reaction SiH3N(CH3)2* → N(CH3)2* + SiH3* on Si-terminated MnP-type RhSi(011) (axes b < a < c) precovered with 10.1 F per nm², 1.58 nm² surface supercell by RPBE//rev-vdW-DF2 (remark: the layer has a lower arrangement that the search missed; the barrier may be far too high, as the path may not begin at the reactant's lowest pose; the surface itself rearranges; counts from the reactant's rearranged layer; the top may be too high, as its layer is in a higher form than the reactant's; may include a further rebuilding of the surface; only an estimate, as no saddle converged; it binds differently on the clean surface; further bonds break past the saddle) -> TS energy shift, covered minus clean surface, gas-referenced 0.53 eV
GaAs(001)-c(4×4)α, otherwise clean, reaction C2H5* + H* → C2H6(g) (recombinative desorption) at the two atoms of one dimer (Ga-C2H5 and As-H), middle dimer in its block, cell area 1.28 nm² by rev-vdW-DF2//r2SCAN+rVV10 (remark: not checked against measurements; the surface rearranged as it relaxed) -> energy of reaction to the separated products -0.33 eV, surface reaction energy excluding product desorption -0.56 eV, E_des of the gaseous product 0.23 eV